First-principles data

YFeO3 (space group R-3c) | HSE06 | computed minimum vertical gap between the valence and conduction bands: 3.72 eV [lab value: YFeO3 (Pnma): band gap 2.6 eV (n-type)]
Hg11Ga4As4Br16 (space group C2/m, monoclinic) | HSE06 | computed minimum vertical gap between the valence and conduction bands: 2.25 eV | computed band gap with SOC: 2.07 eV | computed direct band gap with SOC: 2.32 eV
Ni2Ir (space group Immm, orthorhombic) | r2SCAN | second-order elastic constant C44: 148 GPa | second-order elastic constant C55: 74.5 GPa | second-order elastic constant C66: 163 GPa
NbWMo2 (space group Immm) | r2SCAN | Nb 4d orbital occupancy per atom: 4.2 | centre of gravity of the occupied Nb 4d states with respect to the Fermi energy: -2.50 eV | W 5d orbital occupancy per atom: 4.9 | centre of gravity of the occupied W 5d states with respect to the Fermi energy: -2.59 eV | Mo 4d orbital occupancy per atom: 5.2 | centre of gravity of the occupied Mo 4d states with respect to the Fermi energy: -2.60 eV
Hf4RhZn3 (space group P4/mmm) | r2SCAN | Hf 5d orbital occupancy per atom: 3.4 | centre of gravity of the occupied Hf 5d states with respect to the Fermi energy: -2.35 eV | Rh 4d orbital occupancy per atom: 8.3 | centre of gravity of the occupied Rh 4d states with respect to the Fermi energy: -3.38 eV | Zn 3d orbital occupancy per atom: 9.9 | centre of gravity of the occupied Zn 3d states with respect to the Fermi energy: -7.56 eV
Mn2CoB2 (space group P4/mbm) | r2SCAN | Fermi-level DOS projected onto Mn 3d orbitals (per eV per Mn atom): 0.43 | Fermi-level DOS projected onto Co 3d orbitals (per eV per Co atom): 0.28 | Fermi-level DOS projected onto B 2p orbitals (per eV per B atom): 0.20
Rb3CaZn2F9 (space group P-3m1, trigonal) | r2SCAN | shear modulus of elasticity: 35.4 GPa | Young's modulus E: 91.2 GPa | Poisson's ratio ν: 0.29 | crystal density: 4.42 g/cc | B: 71.8 GPa | universal anisotropic index: 0.05
BaNiIn2 (space group Cmcm, orthorhombic) | r2SCAN | reflectance at 450 nm: 47 % | reflectance at 550 nm: 44 % | reflectance at 633 nm: 46 % | reflectance at 650 nm: 48 %
Mg8PtSi2 (space group C2/m, monoclinic) | r2SCAN | DOS at the Fermi level: 0.21 per eV per atom
VMn4Al3 (space group P4/mmm, tetragonal) | r2SCAN | ⟨ε2^inter⟩ (800–2500 nm): 24
Li6MnBr8 (space group Fm-3m, cubic) | r2SCAN+U | electron density-of-states effective mass: 6.9 m₀ | effective density of states in the conduction band at 300 K: 4.6e+20 per cm³ | E(next same-spin CB) − E(lowest CB): 0.00 eV | mh: 1.8 m₀ | valence band DOS mass: 2.6 m₀ | hole effective density of states (Nv) at 300 K: 1.1e+20 per cm³
Y3RuIn (space group Fmmm, orthorhombic) | r2SCAN | Fermi-level DOS projected onto Y 4d orbitals (per eV per Y atom): 0.54 | Fermi-level DOS projected onto Ru 4d orbitals (per eV per Ru atom): 0.21 | Fermi-level DOS projected onto In 5s orbitals (per eV per In atom): 0.023 | Fermi-level DOS projected onto In 5p orbitals (per eV per In atom): 0.29
Sr3Ga4Sn2 (space group C2/m, monoclinic) | r2SCAN | ρλ along the worst axis: 51.3 ×10⁻¹⁶ Ω m²
MgRh3In2 (space group P4/mmm, tetragonal) | r2SCAN | bandwidth of hyperbolic dispersion: 0.00 eV | ⟨ε2^inter⟩ (800–2500 nm): 25
KNa2GdBr6 (space group R3, rhombohedral) | r2SCAN+rVV10 | electron density-of-states effective mass: 31 m₀ | effective density of states in the conduction band at 300 K: 4.2e+21 per cm³ | E(next same-spin CB) − E(lowest CB): 0.04 eV | energy of the opposite-spin conduction band minimum above the CBM: 1.17 eV | mh: 4.3 m₀ | valence band DOS mass: 2.8 m₀
Y5RhPt2 (space group Pbam, orthorhombic) | r2SCAN | ε2 at 0.5 eV excluding the intraband (Drude) term: 77 | ε2 at 0.75 eV excluding the intraband (Drude) term: 50 | ε2 at 1 eV excluding the intraband (Drude) term: 36 | ε2 at 1.25 eV excluding the intraband (Drude) term: 25 | ε2 at 1.5 eV excluding the intraband (Drude) term: 24 | ε2 at 2 eV excluding the intraband (Drude) term: 16